Compound; Symmetry; Case; Theory; Remark; Result
orthorhombic Mn-Fe-Co compound MnFe3Co3; Fmm2; Mn-site Cr (Cr(Mn)), with 25% chromium; r2SCAN; doubtful; "electronic DOS in a window of about ±0.4 eV centered on the Fermi energy 0.558 states/eV per atom; spin polarization P close to the Fermi level -46.73 %; net μ_spin per cell 62.63 Bohr magnetons; maximum spin magnetic moment on a single atom 3.413 Bohr magnetons"
monoclinic zirconium nickel silicide Zr3NiSi3; C2/m; -; LDA; -; electronic DOS in a window of about ±0.4 eV centered on the Fermi energy 0.480 states/eV per atom
hexagonal hafnium iridium germanide HfIrGe; P63mc; -; PBEsol; -; electronic DOS in a window of about ±0.4 eV centered on the Fermi energy 0.590 states/eV per atom
Sc4GeTe4; C2/m; -; LDA; -; electronic DOS in a window of about ±0.4 eV centered on the Fermi energy 0.188 states/eV per atom
cubic Ag-Al compound AgAl7; Fm-3m; Ag-site Cd (Cd(Ag)), 1 out of 4; PBEsol; doubtful; electronic DOS in a window of about ±0.4 eV centered on the Fermi energy 0.353 states/eV per atom
Hf2B3; Cmcm; -; r2SCAN+SOC; -; electronic DOS in a window of about ±0.4 eV centered on the Fermi energy 0.278 states/eV per atom
trigonal zirconium iron silicide Zr6FeSi2; P31m; Si-site In (In(Si)), 1 out of 6; HSE06; doubtful: the cells may differ in a second way, such as a distortion that only some of them made, so their differences needn't come from the stated change; electronic DOS in a window of about ±0.4 eV centered on the Fermi energy 0.657 states/eV per atom
HfMoGa6; P4/mmm; -; PBEsol; -; electronic DOS in a window of about ±0.4 eV centered on the Fermi energy 0.416 states/eV per atom
orthorhombic Ru-Cu-Al compound Ru3CuAl4; Pmmm; neutral Al-on-Ru antisite (Al(Ru)) (8-fold site), 32 atoms per supercell; r2SCAN+SOC; -; electronic DOS in a window of about ±0.4 eV centered on the Fermi energy 0.296 states/eV per atom
tetragonal chromium silver sulfide CrAg3S4; I-42m; neutral S vacancy (V(S)), 32 atoms per supercell; HSE06; -; "electronic DOS in a window of about ±0.4 eV centered on the Fermi energy 0.281 states/eV per atom; spin polarization P close to the Fermi level 68.97 %; net μ_spin per cell 6 Bohr magnetons; maximum spin magnetic moment on a single atom 2.478 Bohr magnetons"
tetragonal calcium palladium gallium silicide Ca2Pd4Ga3Si; P-4m2; -; LDA; -; electronic DOS in a window of about ±0.4 eV centered on the Fermi energy 0.432 states/eV per atom
tetragonal lanthanum copper arsenide La2Cu4As3; I-4m2; -; optPBE-vdW; -; electronic DOS in a window of about ±0.4 eV centered on the Fermi energy 0.474 states/eV per atom
monoclinic WP2; -; -; HSE03; -; electronic DOS in a window of about ±0.4 eV centered on the Fermi energy 0.234 states/eV per atom
tetragonal Sr-Ca-Mg compound SrCa8Mg4; I4/mmm; Ca-site Ba (Ba(Ca)) (12-fold site), with 12.5% barium; HSE06; -; electronic DOS in a window of about ±0.4 eV centered on the Fermi energy 0.816 states/eV per atom
Ba3Mg2Al7; C2/m; Cd substituting for Mg, 1 in 6; r2SCAN; -; electronic DOS in a window of about ±0.4 eV centered on the Fermi energy 0.406 states/eV per atom
orthorhombic magnesium iridium phosphide MgIrP; Pnma; Mg-site Zn (Zn(Mg)), 1 out of 8; vdW-DF-cx; -; electronic DOS in a window of about ±0.4 eV centered on the Fermi energy 0.319 states/eV per atom